hydroxylated bixbyite Y2O3(111), with 3.1 bridging OH per nm², surface Y atom (bonded to 5 O, and to O of the adsorbate; 1.2 Å below the adsorbate-free surface's top heavy atom) beside the adsorbed product of the step OH* + CF3COOH → O2CCF3* + H2O, coverage 0.52 per nm² / r²SCAN ΔSCF on r²SCAN+rVV10 geometries (remark: its lab check passed, but had no case like this; its calibration, in a metal, may not carry over; the product may have lower forms; less sure for a transition metal in a compound) / Y 3d5/2 core-level binding energy (CLBE, from the surface's pre-adsorption vacuum level, aligned to one measured peak) 160.58 eV